Calculated properties

electron-induced heterolytic dissociation FeI2(CO)3 → FeI2(CO)2⁻ + CO⁺ in the gas phase; PBE0-D3(BJ)//ωB97X-D3(BJ) (remark: not checked against measurements; a ground state's spin is unsure); thermochemical threshold energy at 0 K: 11.45 eV
silicon nitride wet-etch step in which water, aided by H2SO4, cleaves the Si-N bond of the model cluster Si(NHSiH3)2(OH)-NHSiH3 in aqueous solution, 3 extra explicit H2O, [preassociated etchant] = 1 M, associative mechanism; ωB97M-V/SMD//B3LYP-D4 (remark: this method missed its lab check); Gibbs energy of the reactant complex relative to the separated reactants (25 °C): 17.1 kJ/mol; Gibbs energy of the first transition state relative to the separated reactants (Si-O forms, 25 °C): 31.3 kJ/mol; Gibbs energy of the first intermediate relative to the separated reactants (adduct, 25 °C): 20.1 kJ/mol; Gibbs energy of the second transition state relative to the separated reactants (H transfer, 25 °C): 32.0 kJ/mol; Gibbs energy of the second intermediate relative to the separated reactants (adduct, 25 °C): 25.2 kJ/mol; Gibbs energy of the third transition state relative to the separated reactants (2 H transfers, 25 °C): 31.3 kJ/mol